DFT results

formula	symmetry	system	theory	remark	formation energy [eV/atom]
La4ScSbSe2	P2/m	-	SevenNet-l3i5 (machine-learned potential)	doubtful: it relaxed to a cell whose proportions differ from the given one's by over 8%	-1.10
Zr6Al2PN	C2/m	-	PBEsol	-	-0.92
VPbO$_{2}$	R-3m	-	LDA	-	-1.91
RhNi3Al4	P4/mmm	-	AM05	-	-0.74
Sc$_{3}$Cu$_{3}$SeS$_{5}$	P31m	-	PBEsol	-	-1.31
La$_{2}$Y$_{4}$Au$_{4}$ZnAgIn$_{6}$	Imm2	-	PBEsol	-	-0.70
ZnPtF6	P-31c	-	HSE06	doubtful: it includes the strain energy of another functional's geometry	-1.86
Ca$_{2}$Cu$_{3}$Zn	R-3m	-	r2SCAN	doubtful: it includes the strain energy of another functional's geometry	-0.12
NbW$_{2}$MoS$_{8}$	P3m1	-	r2SCAN+rVV10	-	-1.07
Pt5Cu	P-62m	-	HSE06	-	0.00
Li$_{2}$HgSnS$_{2}$Se$_{2}$	Fmm2	-	r2SCAN	-	-0.84
Ni$_{4}$CuAgIn$_{6}$	P2/m	-	PBEsol	-	-0.13
AuZn$_{2}$Sn	P4/mmm	-	PBEsol	-	-0.01
Ba$_{2}$NiF$_{6}$	P-3m1	-	WC	doubtful: it includes the strain energy of another functional's geometry	-3.12
BaPb2Ta2O8	R3m	-	HSE06	-	-2.38
K$_{2}$Li$_{2}$TiSe$_{4}$	C222	-	HSE06	-	-1.41
Ca$_{8}$CuNi$_{3}$	Pm	-	PBEsol	-	-0.10
Cd$_{2}$Ge$_{2}$As$_{3}$P	C2	-	HSE06	doubtful: it includes the strain energy of another functional's geometry	-0.15
LuPd$_{2}$Sb	Fm-3m	-	mBEEF	-	-0.95
MnCr$_{2}$GeS$_{6}$	R3	R3-type order, 38% pairs of dissimilar atoms	PBEsol	-	-0.56
NaFeCr2O8	C2/m	-	PBEsol	-	-1.73
Sr2BiI	R-3m	-	PET-OMat-S (machine-learned potential)	-	-1.27
Pt$_{2}$CoAl$_{4}$	P4/mmm	-	PBEsol	-	-0.82
MnRh$_{3}$O$_{8}$	R-3m	-	GAM	doubtful: it includes the strain energy of another functional's geometry	-0.51
ZnAl$_{2}$SnN$_{4}$	P1	-	r2SCAN+D3(BJ)	-	-0.83
HfTa2SiC4	R3m	-	PBEsol	-	-0.40
BaCa$_{3}$O$_{4}$	Cmmm	-	TPSS	doubtful: it includes the strain energy of another functional's geometry	-2.82
In$_{2}$AlNAs$_{2}$	P-3m1	-	PET-OMAD-S (machine-learned potential)	-	0.07
Y$_{2}$TiHf$_{3}$Ir$_{6}$	Immm	-	r2SCAN+SOC	-	-0.87
InTaNi2	P4/mmm	-	mBEEF	-	-0.20
KScSeTe	R3m	-	PBEsol	-	-1.43
Zr$_{2}$TiS$_{2}$Se$_{4}$	P3m1	-	HSE06+D3(BJ)	doubtful: it includes the strain energy of another functional's geometry	-1.53